DFT results

R3m InGaZnO4 with Sn substituted for 4% of the In atoms (4.9×10²⁰ cm⁻³), crystal with Ga and Zn in separate layers, periodic array of neutral dopants, at the undoped r2SCAN lattice, no spin-orbit coupling
functional: TASK on r²SCAN geometries
remark: not checked against measurements
band velocity at the Fermi surface normalized to the undoped band's (corrected for the dopant array's band folding): 0.99
Bloch character of the unfolded band at the Fermi energy: 98 %
contribution of tin orbitals to the band on the Fermi surface (FS): 2.5 %
projected weight of the undoped band on the atom to be replaced, at the Fermi surface: 1.1 %

β-Ga2O3 (C2/m) with W on 4.17% of the Ga sites (1.6×10²¹ cm⁻³), periodic array of neutral dopants, site beside 6 O, at the undoped r2SCAN lattice, site symmetry m, no spin-orbit coupling
functional: HSE06 on r²SCAN geometries
remark: not checked against measurements
conduction-band velocity normalised to the undoped value, after correction for supercell folding, at the energy to which one electron per dopant would fill the band: 0.99
unfolded conduction-band spectral weight at the Fermi level expected for one electron per dopant: 97 %
W character of the CB (at E_F for 1 e⁻ per dopant): 0.7 %
pre-doping CB weight on the replaced atom at E_F for 1 e⁻ per dopant: 2.1 %

Zn-site-doped ZnO (P63mc, [Be]/([Be]+[Zn]) = 2.78%, N_Be = 1.2×10²¹ cm⁻³), periodic array of neutral dopants, at the undoped r2SCAN lattice, no spin-orbit coupling
functional: HSE06 on r²SCAN geometries
remark: not checked against measurements
conduction-band velocity normalised to the undoped value, after correction for supercell folding, at the energy to which one electron per dopant would fill the band: 0.99
unfolded conduction-band spectral weight at the Fermi level expected for one electron per dopant: 98 %
Be character of the CB (at E_F for 1 e⁻ per dopant): 0.5 %
pre-doping CB weight on the replaced atom at E_F for 1 e⁻ per dopant: 1.3 %

P-substituted Si3Ge (P-4m2 host, 1.56% P occupancy of the Ge sites, 1.9×10²⁰ dopants per cm³), ordered alloy, periodic array of neutral dopants, at the undoped r2SCAN lattice, no spin-orbit coupling
functional: DFT-r2SCAN
remark: not checked against measurements
band velocity at the Fermi surface normalized to the undoped band's (corrected for the dopant array's band folding): 0.99
Bloch character of the unfolded band at the Fermi energy: 97 %
contribution of phosphorus orbitals to the band on the Fermi surface (FS): 1.7 %
projected weight of the undoped band on the atom to be replaced, at the Fermi surface: 0.6 %

cadmium-doped InP (F-43m) with a dopant concentration of 6.1×10²⁰ atoms/cm³ (3.12% of the indium replaced), periodic array of neutral dopants, at the undoped r2SCAN+rVV10 lattice, no spin-orbit coupling
functional: TASK on r²SCAN geometries
remark: not checked against measurements
band velocity at the Fermi surface normalized to the undoped band's (corrected for the dopant array's band folding): 0.99
Bloch character of the unfolded band at the Fermi energy: 93 %
contribution of cadmium orbitals to the band on the Fermi surface (FS): 2.9 %
projected weight of the undoped band on the atom to be replaced, at the Fermi surface: 0.8 %

Ti-substituted β-Ga2O3 (C2/m, Ti on Ga sites, Ti/(Ti+Ga) = 4.17 at.%, 1.6×10²¹ cm⁻³), periodic array of neutral dopants, site beside 6 O, at the undoped r2SCAN lattice, site symmetry m, no spin-orbit coupling
functional: DFT-r2SCAN
remark: not checked against measurements; dopant states pin the Fermi level, so the carrier count is an estimate
conduction-band velocity normalised to the undoped value, after correction for supercell folding, at the energy to which one electron per dopant would fill the band: 0.85
unfolded conduction-band spectral weight at the Fermi level expected for one electron per dopant: 75 %
Ti character of the CB (at E_F for 1 e⁻ per dopant): 17 %
pre-doping CB weight on the replaced atom at E_F for 1 e⁻ per dopant: 2.0 %

V-substituted 2H-MoS2 (P63/mmc, 4.17% of Mo replaced, N_V = 7.7×10²⁰ cm⁻³), bulk layered crystal, periodic array of neutral dopants, at the undoped r2SCAN+rVV10 lattice, no spin-orbit coupling
functional: TASK on r²SCAN+rVV10 geometries
remark: not checked against measurements
band velocity at the Fermi surface normalized to the undoped band's (corrected for the dopant array's band folding): 0.95
Bloch character of the unfolded band at the Fermi energy: 86 %
contribution of vanadium orbitals to the band on the Fermi surface (FS): 9.9 %
projected weight of the undoped band on the atom to be replaced, at the Fermi surface: 2.9 %

β-Ga2O3:Ta (C2/m, [Ta] = 6.3×10²⁰ cm⁻³, on 1.67% of Ga sites), periodic array of neutral dopants, site beside 6 O, at the undoped r2SCAN lattice, no spin-orbit coupling
functional: DFT-r2SCAN
remark: not checked against measurements
band velocity at the Fermi surface normalized to the undoped band's (corrected for the dopant array's band folding): 0.97
Bloch character of the unfolded band at the Fermi energy: 97 %
contribution of tantalum orbitals to the band on the Fermi surface (FS): 1.7 %
projected weight of the undoped band on the atom to be replaced, at the Fermi surface: 0.9 %